Calculated properties

r²SCAN run on interface between HfMo2 and ZnTe(110) finished: interface energy = 0.81 J/m²
r2SCAN+rVV10 run on P-4m2 CdZnTe2(001) [zincblende (100)] covered by P4/mmm NbIr(110) finished: shortest distance across = 2.54 Å, interface dipole = -0.06 eV
r²SCAN run on largely disordered CaOs electrode on a-HfO2 (remark: a learned potential made the glass) finished: work function of the parted electrode = 2.771 eV, unrelaxed work of separation = 3.738 J/m²
HSE06 with spin–orbit coupling run on GaP/In0.0625Ga0.9375As0.25P0.75 on GaP(110) finished: electron barrier from the first layer into the second = -0.114 eV, hole barrier from the first layer into the second = -0.279 eV, computed first layer's gap = 2.218 eV, computed second layer's gap = 1.826 eV
a dielectric-dependent hybrid with spin–orbit coupling run on β-Al0.25Ga1.75O3–β-Al1.5In0.5O3 heterointerface, pseudomorphic on β-AlGaO3(001) finished: electron barrier from the first layer into the second = 0.509 eV, computed first layer's gap = 5.453 eV, computed second layer's gap = 6.143 eV
r2SCAN+rVV10 run on P4/nmm Ba2OTe(001) covered by P63/mmc BN(0001) finished: work of separation = 0.31 J/m², shortest distance across = 3.51 Å, interface dipole = -0.40 eV
HSE06 with spin–orbit coupling run on In0.3125Ga0.6875As/Al0.9375Ga0.0625As on GaAs(001) finished: electron barrier from the first layer into the second = 0.437 eV, hole barrier from the first layer into the second = 0.653 eV, computed first layer's gap = 0.878 eV, computed second layer's gap = 1.968 eV
r2SCAN+rVV10 run on Fm-3m NbN(100) covered by Fm-3m BaF2(111) (remark: this method missed its lab check) finished: electronic permittivity of the film along the normal = 2.30